DFT results

Calculations on the (010) face of TiTa (Cmmm) (18.6 Å thick film) with DFT-PBEsol yield a N(E) within ~0.2 eV of EF of 1.788 states/eV per atom. Calculations on the Fᵢ[0] defect in hexagonal-diamond Ge (P6₃/mmc) (48-atom supercell, elemental reference states) with DFT-PBE (remark: doubtful: it includes the strain energy of another functional's geometry) yield a defect formation energy of -2.12 eV. Calculations on Mg₄Ni₃ (C2/m) with DFT (r2SCAN) yield a calculated energy band gap of 0.00 eV. With optB88-vdW, we obtain for the As_Se defect (next to 3 Hf) in HfTaSe₄ (P3̄m1) (1 out of 16) a N(E) within ~0.4 eV of EF of 0.380 states/eV per atom. With DFT-PBEsol, we obtain for SnGe₃ (P3̄m1) an average volume per atom of 25.7 Å³ per atom. Calculations on the (101̄0) face of Ti₃CN₂ (P3̄m1) (7.8 Å thick film) with DFT (LDA) yield a N(E) within ~0.2 eV of EF of 0.402 states/eV per atom. With optB88-vdW, we obtain for Fe₄MnCo₂Pt (P4/mmm) (remark: doubtful: it includes the strain energy of another functional's geometry) a mixing energy relative to Fe₄Co₃Pt and Fe₄Mn₃Pt in the P4/mmm structure of 7.271 meV/atom. Calculations on a neutral Sn-on-Ag antisite (site 1 of 3) in Ag3Cu3Sn2 (Pm) (32-atom cell) with DFT (r2SCAN) yield a mean outward relaxation of the nearest neighbours around the defect of 0.059 Å and a largest displacement magnitude among host-lattice atoms of 0.140 Å.